With Stillinger-Weber (force field), we obtain for Cd6S4TeSe (space group Cm) an isotropic shear modulus μ (Hill approximation) of 34.90 GPa, a modulus of elasticity (Hill average) of 86.78 GPa, a largest normal-mode wavenumber at the simulation cell's Brillouin-zone center of 373.8 cm⁻¹, an energy of mixing ΔE_mix (reference states: Cd3S2Se and Cd3S2Te, both in space group Cmc21) of 3.194 meV/atom, a ν_VRH of 0.243 and a longitudinal sound speed in the polycrystalline material of 4.431 km s⁻¹. Calculations on lanthanum nickel indium boride (LaNi2In2B) (space group P4/mmm) with DFT-r2SCAN yield a calculated density of 7.844 g/cm3, an average nearest-neighbor distance of 2.412 Å, a unit-cell parameter a of 4.161 Å, a lattice parameter c of 6.074 Å and an avg. NN distance at the Ni site (2 neighbors) of 2.080 Å. Calculations on Mg2Zn3S3Te2 (space group R3m) with PET-OMat-S (machine-learned potential) yield a V/N of 25.1 Å³ per atom. Calculations on scandium telluride (ScTe2) (space group C2/m) with BEEF-vdW yield an electronic DOS in a window of about ±0.4 eV centered on the Fermi energy of 0.387 states/eV per atom. Calculations on La3Si2N3O4 (space group I-4m2) with DFT-HSE06 yield an E_f of -2.28 eV per atom. With AM05, we obtain for intermetallic TiNbVW (space group F-43m) (at 6 GPa) an electronic DOS in a window of about ±0.2 eV centered on the Fermi energy of 1.569 states/eV per atom and an average v_F of 4.051 10⁵ m/s. With WC, we obtain for Cd2Hg2Se3S (space group C2) (remark: doubtful: it includes the strain energy of another functional's geometry) an E_f of -0.39 eV per atom. Calculations on Hg4SSeTe2 (space group Amm2) with DFT-PBEsol (remark: without LO-TO splitting) yield a highest Γ-point phonon frequency of 224 cm⁻¹. Calculations on calcium lanthanum niobium oxide (Ca2LaNbO6) (space group C2/m) with DFT-r2SCAN yield a unit-cell parameter a of 9.948 Å, a cell parameter along the b axis of 5.891 Å, a lattice parameter c of 5.798 Å, a calculated density of 4.742 g/cm3, an average nearest-neighbor distance of 2.103 Å and a lattice parameter β (conventional cell) of 122.8 deg. Calculations on potassium beryllium arsenide (KBeAs) (space group P-6m2) with DFT-PBEsol yield a softest optical mode frequency at q = 0 (negative if unstable) of 107.0 cm⁻¹. With DD-r2SCANH, we obtain for La4Te3SeS3 (space group C2) a calculated energy band gap of 2.81 eV. Calculations on Sn3GeS2Se6 (space group P3m1) ((0001)-plane biaxial strain: +1.6%, cell clamped out of plane) with DFT-r2SCAN yield a calculated energy band gap of 0.41 eV. Calculations on YPd (space group Cmcm) with SCAN+rVV10 yield a V/N of 21.9 Å³ per atom. Calculations on intermetallic Ti5Ga (space group Cmmm) (uniaxial strain ε = +1% along [001]) with DFT-r2SCAN yield a softest optical mode frequency at q = 0 (negative if unstable) of 167.4 cm⁻¹. Calculations on Zr2AuCu (space group Cmmm) with r2SCAN+rVV10 yield an electronic DOS in a window of about ±0.2 eV centered on the Fermi energy of 0.888 states/eV per atom and an average v_F of 5.278 10⁵ m/s. Calculations on B3 BeTe (uniaxial strain ε = +0.5% along [001]) with DFT-r2SCAN yield a ΔE vs. the undeformed cell of 0.140 meV/atom and a longitudinal stress in uniaxial tension (+) or compression (−) of 0.404 GPa. With DFT-r2SCAN, we obtain for zirconium tantalum niobium nitride (ZrTaNb4N6) (space group P-6m2) a V/N of 10.8 Å³ per atom. Calculations on HfTi3CN3 (space group Pm-3m) with DFT-r2SCAN yield an E_f of -1.78 eV per atom. With N12, we obtain for CdHg4S3Te2 (space group R3m) a calculated energy band gap of 0.00 eV. Calculations on lanthanum zinc tin silicide (LaZnSn2Si) (space group I4mm) with r2SCAN-L (remark: doubtful: it includes the strain energy of another functional's geometry) yield an E_f of -0.24 eV per atom. Calculations on lithium sodium niobium oxide (LiNaNb2O6) (space group Pmm2) with SG4 (remark: doubtful) yield a m_e* of 0.47 m0. Calculations on silver tungsten selenide (Ag2WSe4) (space group I-42m) with r2SCAN+rVV10 yield an E_f of -0.23 eV per atom. With rev-vdW-DF2, we obtain for SiAsN (space group P213) (remark: doubtful: it includes the strain energy of another functional's geometry) an energy of mixing ΔE_mix (reference states: SiN2 and SiAs2, both in space group Pa-3) of 418.4 meV/atom. Calculations on hexagonal Mn3Ge with r2SCAN+rVV10 yield an electronic DOS in a window of about ±0.2 eV centered on the Fermi energy of 0.724 states/eV per atom, a spin polarisation of the electronic states near the Fermi level of -25.53 % and a largest local spin magnetic moment μ_spin of 3.562 μB. Measurements on it find an ordered moment of 2 μB (hexagonal, for Mn, neutron diffraction). With DFT-PBEsol, we obtain for thortveitite-type In2Ge2O7 ((001) in-plane biaxial strain of +1%) a ΔE vs. the undeformed cell of 1.433 meV/atom and a mean biaxial stress (tension positive) of 1.758 GPa. With PET-OMAD-S (machine-learned potential), we obtain for CSi7 (space group Amm2) an isotropic shear modulus μ (Hill approximation) of 59.37 GPa, a modulus of elasticity (Hill average) of 148.7 GPa, a ν_VRH of 0.252, a Vickers hardness predicted by an empirical model of 8.965 GPa, a longitudinal sound speed in the polycrystalline material of 8.447 km s⁻¹ and a polycrystalline transverse sound velocity of 4.862 km s⁻¹. Calculations on Na3H2At (space group I4/mmm) (+2% biaxial strain in the (001) plane, other dimensions held) with DFT-r2SCAN yield a softest optical mode frequency at q = 0 (negative if unstable) of 55.53 cm⁻¹, a ⟨ε_∞⟩ of 3.374, a directionally averaged long-wavelength refractive index of 1.837 and a n_e − n_o of 0.007. With DFT-r2SCAN, we obtain for intermetallic Pt2Ni2CuRu3 (space group Fmmm) an electronic DOS in a window of about ±0.2 eV centered on the Fermi energy of 1.465 states/eV per atom. With DFT-HSE06, we obtain for Cs2Na3LiBiAs (space group Pm) a calculated density of 3.617 g/cm3, an average nearest-neighbor distance of 3.134 Å, a unit-cell parameter a of 7.464 Å, a cell parameter along the b axis of 5.183 Å, a lattice parameter c of 7.425 Å and a lattice parameter β (conventional cell) of 91.00 deg. Calculations on Ca2ZnNi2 (space group Immm) (-0.8% biaxial strain in the (100) plane) with DFT-r2SCAN yield a softest optical mode frequency at q = 0 (negative if unstable) of 112.7 cm⁻¹. Calculations on molybdenum niobium silicide (Mo2NbSi2) (space group P4/mbm) with DFT-r2SCAN yield an electronic DOS in a window of about ±0.2 eV centered on the Fermi energy of 0.664 states/eV per atom. With BEEF-vdW, we obtain for titanium sulfide (TiS) (space group Pnma) (in the TiSe lattice) an electronic DOS in a window of about ±0.4 eV centered on the Fermi energy of 0.679 states/eV per atom.